Within r²SCAN, orthorhombic Y4As3S (Cmmm) is found to have a density of electronic states g(E) within roughly 0.4 eV on either side of the Fermi level of 0.214 states/eV per atom and a maximum zone-centre phonon frequency ω_max of the modelled cell of 241.0 cm-1. Within SCAN+rVV10, cubic In2Pd (Fm-3m) (remark: doubtful) is found to have a density of electronic states g(E) within roughly 0.4 eV on either side of the Fermi level of 0.315 states/eV per atom. tetragonal CoMnSi2 (P4/mmm) was studied in HSE06, where its density of electronic states g(E) within roughly 0.4 eV on either side of the Fermi level equals 0.160 states/eV per atom. tetragonal Ir3Mn (P4/mmm) (under biaxial strain of +1.5% in the (110) plane) was studied in LDA (remark: not the ground state), where its density of electronic states g(E) within roughly 0.4 eV on either side of the Fermi level equals 1.069 states/eV per atom and its largest single-site spin moment (m_max) equals 2.047 μB. Within WC, ScIn (P4/mmm) is found to have a density of electronic states g(E) within roughly 0.4 eV on either side of the Fermi level of 0.888 states/eV per atom. Within r²SCAN, HfTiSn4 (I422) is found to have a density of electronic states g(E) within roughly 0.4 eV on either side of the Fermi level of 0.509 states/eV per atom. triclinic SnAuPd2Ag2 (P1) was studied in rev-vdW-DF2, where its density of electronic states g(E) within roughly 0.4 eV on either side of the Fermi level equals 0.341 states/eV per atom. Within GGA-PBEsol, monoclinic Zn5Ti (P2/m) is found to have a density of electronic states g(E) within roughly 0.4 eV on either side of the Fermi level of 0.454 states/eV per atom and a maximum zone-centre phonon frequency ω_max of the modelled cell of 271.8 cm-1. tetragonal MnK2H5 (P4/mmm) was studied in GGA-PBEsol (remark: not the ground state), where its density of electronic states g(E) within roughly 0.4 eV on either side of the Fermi level equals 0.451 states/eV per atom and its largest single-site spin moment (m_max) equals 2.135 μB. orthorhombic InAg2Au (F222) was studied in vdW-DF-cx, where its density of electronic states g(E) within roughly 0.4 eV on either side of the Fermi level equals 0.293 states/eV per atom. Within HSE06, tetragonal PdNiPt2Si2 (P-4m2) is found to have a density of electronic states g(E) within roughly 0.4 eV on either side of the Fermi level of 0.095 states/eV per atom and a maximum zone-centre phonon frequency ω_max of the modelled cell of 471.0 cm-1. Pt3Ge2 (Cmcm) was studied in LDA, where its density of electronic states g(E) within roughly 0.4 eV on either side of the Fermi level equals 0.393 states/eV per atom. Within GGA-PBEsol, TiNb2Ni2Ru (I4/mmm) is found to have a density of electronic states g(E) within roughly 0.4 eV on either side of the Fermi level of 0.832 states/eV per atom, a shear modulus (VRH average) of 67.26 GPa, a Young's modulus (Voigt–Reuss–Hill average) of 182.6 GPa, a maximum zone-centre phonon frequency ω_max of the modelled cell of 340.2 cm-1, a Voigt-Reuss-Hill Poisson ratio ν_VRH of 0.358 and a polycrystalline longitudinal sound velocity of 5.833 km s⁻¹. tetragonal BiInCd2 (P4/mmm) was studied in r²SCAN, where its density of electronic states g(E) within roughly 0.4 eV on either side of the Fermi level equals 0.441 states/eV per atom and its maximum zone-centre phonon frequency ω_max of the modelled cell equals 100.3 cm-1. Within GGA-PBEsol, orthorhombic In2Cu2Ni3Co (Fmmm) is found to have a density of electronic states g(E) within roughly 0.4 eV on either side of the Fermi level of 0.860 states/eV per atom, a spin polarization P close to the Fermi level of -31.20 %, a shear modulus (VRH average) of 63.93 GPa, a Young's modulus (Voigt–Reuss–Hill average) of 169.7 GPa, a maximum zone-centre phonon frequency ω_max of the modelled cell of 270.2 cm-1 and a largest single-site spin moment (m_max) of 0.741 μB. triclinic TiZrHfTe3S3 (P1) was studied in r2SCAN+rVV10, where its density of electronic states g(E) within roughly 0.4 eV on either side of the Fermi level equals 0.211 states/eV per atom. Within r²SCAN, orthorhombic Sn3Co6TiZr2 (Immm) is found to have a density of electronic states g(E) within roughly 0.4 eV on either side of the Fermi level of 0.270 states/eV per atom, a spin polarization P close to the Fermi level of 51.31 %, a maximum zone-centre phonon frequency ω_max of the modelled cell of 249.1 cm-1, a largest single-site spin moment (m_max) of 1.253 μB and a ΔE_mix vs. Fm-3m ZrCo2Sn and Fm-3m TiCo2Sn of 8.029 meV/atom. monoclinic Pd3NiW (Cm) was studied in r²SCAN, where its density of electronic states g(E) within roughly 0.4 eV on either side of the Fermi level equals 0.732 states/eV per atom, its maximum zone-centre phonon frequency ω_max of the modelled cell equals 232.8 cm-1 and its ΔE_mix vs. I4/m WPd4 and I4/m WNi4 equals 43.11 meV/atom. Within optB86b-vdW, VTaO4 (I41md) is found to have a density of electronic states g(E) within roughly 0.4 eV on either side of the Fermi level of 0.389 states/eV per atom, a spin polarization P close to the Fermi level of 99.03 % and a largest single-site spin moment (m_max) of 1.783 μB. tetragonal In2Au4YLa5 (I4mm) was studied in r²SCAN (remark: doubtful: the average over energy may be far from the value at the Fermi level itself, and can even change the other way), where its density of electronic states g(E) within roughly 0.4 eV on either side of the Fermi level equals 0.802 states/eV per atom. rocksalt ScS was studied in LDA, where its density of electronic states g(E) within roughly 0.4 eV on either side of the Fermi level equals 0.488 states/eV per atom. Within r²SCAN, tetragonal Zn2Ru6SiGe3 (I4mm) is found to have a density of electronic states g(E) within roughly 0.4 eV on either side of the Fermi level of 0.602 states/eV per atom and a maximum zone-centre phonon frequency ω_max of the modelled cell of 308.9 cm-1. Within TM, monoclinic Al4Ga2N3As3 (Cm) (-0.8% [100] uniaxial strain) is found to have a density of electronic states g(E) within roughly 0.4 eV on either side of the Fermi level of 0.066 states/eV per atom. Within vdW-DF2, cubic FeRuHfGe (F-43m) is found to have a density of electronic states g(E) within roughly 0.4 eV on either side of the Fermi level of 0.434 states/eV per atom.